{"compound": "iron tetrafluoride", "space_group": "Cmmm", "method": "r2SCAN meta-GGA", "magnetization M [μ_B/atom]": 0.8}
{"compound": "BaNaAs", "space_group": "P4/nmm", "method": "r2SCAN+rVV10", "magnetization M [μ_B/atom]": 0.0}